Computed values

CH2OH(ads) → CHOH(ads) + H(ads) on NiSi(111) with mixed Ni/Si termination
functional: RPBE//rev-vdW-DF2
remark: not checked against measurements
reaction energy relative to isolated adsorbed species, without coadsorbate interactions: 0.20 eV

amorphous InZnO_x (In/Zn = 1/5), Zn atom (bonded to 4 O; 3.72 Å from the defect) at interstitial H (charge -1; as H on metal; nearest metals Zn at 1.6 Å, Zn at 1.7 Å, Zn at 2.7 Å, Zn at 2.8 Å and In at 2.8 Å)
functional: r2SCAN
remark: such values missed their lab check; a learned potential made the glass; usually not the lowest form at this charge
⁶⁷Zn NQCC (C_Q): 20.9 MHz
EFG asymmetry parameter η: 0.47

amorphous 5:1:6 indium-gallium-zinc oxide, In atom (bonded to 5 O; 2.04 Å from the defect) at an O vacancy holding one H (charge -1; as H on metal; the missing O was bonded to 1 In and 3 Zn; nearest metals Zn at 1.6 Å, Zn at 1.8 Å, In at 2.0 Å, Zn at 2.2 Å and Zn at 3.1 Å)
functional: HSE06 on r2SCAN geometries
remark: such values missed their lab check, which had only other elements; a learned potential made the glass; it may ionize in a larger cell; metals trap two of the electrons, and in HSE06 such forms are almost never as stable as charge +1
¹¹⁵In quadrupolar coupling constant C_Q: 265 MHz

SiH2I2(a) → SiH2I(a) + I(a) on the Si-terminated (112) face of the tetragonal polymorph of MoSi2
functional: r2SCAN+rVV10//rev-vdW-DF2
remark: the same calculation in rev-vdW-DF2 missed its lab check
activation barrier relative to the adsorbed reactant: 0.22 eV
ETS relative to the gas-phase reactant: -0.43 eV

gaseous Ga(O2CH)2, name: bis(formato)gallium
functional: ωB97X-D3(BJ)
zero-point vibrational energy: 1.303 eV

acac loss from adsorbed AlH(acac), giving AlH* + acac*, on Ru(0001), acac: acetylacetonate
functional: harmonic transition-state theory on RPBE//rev-vdW-DF2
lg(k_fwd/s⁻¹) at 200 °C: -11.5
lg(k_fwd/s⁻¹) at 300 °C: -7.5
lg(k_fwd/s⁻¹) at 400 °C: -4.6
log10 of the reverse rate constant in s⁻¹ at 300 °C, per site at unit coverages: 10.9

amorphous Si3N4 film surface with NH2 and NH site densities of 4.3 and 4.3 nm⁻², respectively, MoCl5 adsorbed on a full inhibitor layer of trichloro(propyl)silane (bound by Si(nPr)Cl3 + H* → SiC3H7Cl2* + HCl; 2.6 per nm²), less one molecule per cell,, lateral cell area: 1.16 nm²
functional: HSE06-D3(BJ)//r2SCAN+rVV10
remark: not checked against measurements; one patch of a glass that a learned potential made; the slab has a lower form
molecular E_ads, negative for exothermic adsorption: -0.99 eV

Mo3S4 in R-3, r2SCAN structure
functional: r2SCAN + spin-orbit coupling + Boltzmann transport with a constant mean free path
remark: not checked against measurements
transverse ordinary magnetoresistance Δρ/ρ0 (three-axis mean, B × mean free path = 100 T·nm): 1.8 %
transverse ordinary magnetoresistance Δρ/ρ0 (three-axis mean, B × mean free path = 1000 T·nm): 54 %
orbital Δρ∥/ρ0 averaged over three axes at Bℓ = 100 T·nm: 0.86 %
orbital Δρ∥/ρ0 averaged over three axes at Bℓ = 1000 T·nm: 23 %

non-crystalline InGaZnO4, Ga atom (bonded to 5 O; 3.64 Å from the defect) at interstitial H (charge -1; as H on metal; nearest metals In at 1.7 Å, Ga at 2.4 Å, In at 2.6 Å, In at 3.1 Å and In at 3.2 Å)
functional: r2SCAN
remark: such values missed their lab check; a learned potential made the glass; usually not the lowest form at this charge
C_Q (e²qQ/h) of ⁷¹Ga: -21.7 MHz
EFG asymmetry parameter η: 0.88

N solute at the bcc Mo Σ5 (001) twist grain boundary, solute concentration at the boundary of 1 atom/0.99 nm²
functional: r2SCAN
remark: only its sign was checked against measurements
Rice-Wang change in cleavage work per impurity atom (negative when embrittling), impurity left in place on cleavage: -0.08 eV
segregation-induced change in ideal work of fracture per unit area, solute staying at its as-cleaved site: -0.01 J m-2

Si-N cleavage reaction in silicon nitride wet etching by aqueous H2PO4⁻ (model cluster Si(NH2)3-N(SiH3)2), 3 additional explicit H₂O, etchant at 1 mol L⁻¹, associative reaction path
functional: ωB97M-V/SMD//B3LYP-D4
remark: this method missed its lab check; the change with temperature is unreliable; probably overstates the barrier, as another protonated group would leave first; ωB97M-V's Si-N barriers are far below those from measured etch rates
maximum Gibbs energy rise from the reactants or any on- or off-path minimum to a later transition state at 80 °C: 51.0 kJ/mol
decadic logarithm of the Eyring–Polanyi rate per bond in s⁻¹ at 80 °C with etchant at 1 mol dm⁻³: 5.3
maximum Gibbs energy rise from the reactants or any on- or off-path minimum to a later transition state at 160 °C: 67.1 kJ/mol
decadic logarithm of the Eyring–Polanyi rate per bond in s⁻¹ at 160 °C with etchant at 1 mol dm⁻³: 4.9

gas-phase reaction SeH(NHtBu) → Se + tBuNH2
functional: ωB97M(2)//PBE0-D3(BJ)
remark: not checked against measurements
reaction enthalpy at 298 K: 120.8 kJ/mol

TiSi2 in Fddd, (110) surface, outer planes as cut: Si2/Si2/Ti2/Si2 at depths of 0.0/0.7/1.4/2.1 Å, axes: 4.8 × 8.3 × 8.5 Å
functional: rev-vdW-DF2
remark: not checked against measurements
γ_surf (at mid-range chemical potentials): 1.90 J m-2
γ_surf (Si-poor limit): 1.94 J m-2
γ_surf (Si-rich limit): 1.87 J m-2

monoclinic (P21/c) ZrO2 with La on 12.5% of the cation sites and compensating vacancies on 3.12% of the O sites, with the dopants filling adjacent cation planes in turn, normal to the polar phase's a axis, fully relaxed Zr28La4O62 supercell
functional: r2SCAN
remark: not checked against measurements; a more distorted form of the stress-free polar phase is lower
energy relative to the polar o-phase (Pca2_1): -28.8 meV per formula unit

the gas-phase dissociation Ni(CO)(CNMe) → Ni(CO) + CNMe, CNMe: methyl isocyanide
functional: B2GP-PLYP-D3(BJ)//ωB97X-D3(BJ)
remark: not checked against measurements
D_0: 2.27 eV

amorphous 3:1:2 indium-gallium-zinc oxide, In atom (neighbours O at 2.12, 2.12, 2.12, 2.22, 2.22 and 2.33 Å; nearest metal Ga at 3.03 Å; 4.39 Å from the defect) at an O vacancy (charge +1; the missing O was bonded to 2 In, 1 Ga and 1 Zn; nearest metals Ga at 1.8 Å, In at 2.2 Å, In at 2.6 Å, Zn at 2.7 Å and Ga at 3.7 Å)
functional: LAK on r2SCAN geometries
remark: a learned potential made the glass; it may ionize in a larger cell; this form is never the stable one in HSE06
s-orbital spin population in the atom's PAW sphere: 0.004 electrons
p spin population ρp inside the atom's PAW sphere: 0.001 electrons
net spin of d character in the atom's projector augmented-wave sphere: 0.000 electrons

Re(0001) with a terrace Cl coverage of 1.0 nm⁻², etch step *ReCl + *Cl → ReCl2(g) (the Re is an adatom, and takes Cl from the terrace), lateral cell area of 1.05 nm²
functional: transition-state theory on r2SCAN+rVV10
remark: not checked against measurements; a higher saddle may lie on the way; the products lie above the transition state
log10 of the barrier-crossing rate constant in s⁻¹ at 25 °C: -2.1
log10 of the barrier-crossing rate constant in s⁻¹ at 250 °C: 4.4
log10 of the barrier-crossing rate constant in s⁻¹ at 600 °C: 7.9

antipolar orthorhombic (Pbca) HfO2 with Si on 6.25% of the cation sites, clamped to the polar phase's (001) plane at -2% biaxial strain, in its own lowest orientation, one quasi-random Hf30Si2O64 cell
functional: r2SCAN+rVV10
volume per cation site: 32.07 Å³
mean of the two in-plane normal stresses (positive in tension): -4.7 GPa

AlEt3 adsorbed on bare RuAl(110), coverage 1.00 per nm², intact
functional: vdW-DF2
remark: the same calculation in r2SCAN+rVV10 missed its lab check; counts from the monomer, though the vapour can be largely dimers
electronic adsorption energy ΔE_ads, exothermic negative: -1.10 eV

the reaction cyclo[C(CH3)(SiI3)CHCHCHCH]* → (MeCp)* + SiI3* on Si-terminated PtSi(011) (axes b < a < c)
functional: rev-vdW-DF2
C–Si distance in the transition state, breaking bond: 2.68 angstrom
ν_imag of the transition state (magnitude, slab frozen): 99 cm-1
net atomic Bader charges summed over the adsorbate in the transition state: -1.10 e
ZPE correction to the forward barrier: -0.06 eV

m-HfO2, W_i, charge +2, atom: O with 1 W at 2.16 Å, 4 Hf at 2.18 to 2.82 Å and 1 O at 2.60 Å, 2.2 Å from the defect
functional: HSE06 ΔSCF on r2SCAN geometries
remark: such values missed their lab check
O 1s BE shift referenced to the same crystallographic site in the pristine host: 0.83 eV
O 1s core-level binding energy shift relative to the average over O sites in the perfect crystal: 1.09 eV

gas-phase oxidative addition Ru(acac)2(CO) + NH3 → RuH(acac)2(NH2)(CO), acac: acetylacetonate
functional: PBE0-D3(BJ)//ωB97X-D3(BJ)
remark: the same calculation in ωB97M-V missed its lab check on transition metals' reaction enthalpies; a species has a lower, rearranged form; the path may end in a higher isomer of the product
enthalpy of reaction at 298 K: 117.4 kJ/mol

amorphous 10:1:1 indium-gallium-zinc oxide, In atom (bonded to 5 O at 2.09 to 2.22 Å), defect-free quenched configuration #1
functional: r2SCAN with semicore states
remark: such values missed their lab check, which had only other elements; a learned potential made the glass; the sign means little, as η is near 1
¹¹⁵In quadrupolar coupling constant C_Q: 277 MHz

the Σ3 (77-5)/(-1 -1 11)[1-10] asymmetric tilt grain boundary in fcc Cu
functional: PBEsol + Landauer transport
remark: the same calculation in r2SCAN missed its lab check; may depend on the cell's size
resistance-area product: 0.121 fΩ m²
mean probability of electron backscattering at the interface: 11.9 %
conductance per area from the Landauer formula: 0.9863 ×10¹⁵ S/m²

V_O in an m-HfO2(010) stack with Mo(110) electrodes on both sides and 5.6 excess O/nm², interface 2, m-HfO2 side, 9.9 Å from the electrode's surface plane, site bonded to 3 Hf, 9.4×10¹³ /cm²
functional: LAK
remark: one site in one model; another charge is nearly as low
defect charge state q at the Fermi level of the electrode: 0.00 e
electrons donated by the defect to the electrode (Bader): 0.00

α-Al2O3 in R-3c, No. 167, C_O, energetically preferred configuration in each charge state
functional: DD-r2SCAN
remark: not checked against measurements
acceptor ionization energy (0/-): 4.95 eV
linear pressure coefficient of ε(0/-1) − E_VBM: 9 meV/GPa
∂(E_CBM − ε(0/-1))/∂P: 41 meV/GPa

dried a-SiO2 with strained, exposed Si sites and 1.4 free OH/nm², reaction GeCl4 → GeCl3* + Cl*, lateral cell area: 1.45 nm²
functional: HSE06-D3(BJ)//r2SCAN+rVV10
remark: not checked against measurements; one patch of a glass that a learned potential made; the slab has a lower form
reaction energy with the products still adsorbed, referenced to the separated reactants: -1.06 eV

HfI4 adsorbate on (2×1)-reconstructed diamond(100) terminated by one H per surface dimer atom, molecular adsorption, coverage 0.99 nm⁻²
functional: r2SCAN+rVV10
remark: not checked against measurements
electronic adsorption energy ΔE_ads, exothermic negative: -0.54 eV

clean (100) surface of TiN, reaction [C2H2N3]* + MoO2Cl2 → Cl* + [C2H2N3]MoO2Cl* at a full inhibitor layer of 1,2,4-triazole (bound by triazole → C2H2N3* + ½ H2; 5.6 per nm²), cell footprint 1.78 nm², gas pressure set to 10 Pa
functional: transition-state theory on optB88-vdW//r2SCAN+rVV10
remark: not checked against measurements; from a constrained structure, not a true saddle; the final products' energy is unknown; with estimated vibrations
common logarithm of the net per-site reaction rate in s⁻¹ at 250 °C, competition from other reactions ignored: -38.3
common logarithm of the net per-site reaction rate in s⁻¹ at 400 °C, competition from other reactions ignored: -30.2
common logarithm of the net per-site reaction rate in s⁻¹ at 550 °C, competition from other reactions ignored: -25.1

h-BN, Pt_i
functional: r2SCAN+rVV10
shortest Pt–N bond length, q = +1: 2.13 angstrom
shortest Pt–N bond length, q = 0: 2.11 angstrom
shortest Pt–B bond length, q = -2: 2.14 angstrom

mono-H-terminated Si(100)-(2×1) (one H bonded to each dimer atom), etch step (*Si)SiF3 + HF(g) → *SiH + SiF4(g) (HF breaking the last Si-Si back bond; once the site has reacted with 2 HF), lateral cell area of 1.18 nm²
functional: rev-vdW-DF2//r2SCAN+rVV10
remark: not checked against measurements
energy of adsorption before the reaction step (negative if bound): -0.21 eV
E_rxn, isolated reactants to isolated products: -1.37 eV
reaction energy from the separated reactants to the adsorbed products, before desorption: -1.60 eV
ΔE_des of the gaseous product: 0.23 eV

RhSi in P2_13, No. 198
functional: RPBE on rescaled r2SCAN geometries
bulk DOS at the Fermi level: 0.147 states/(eV atom)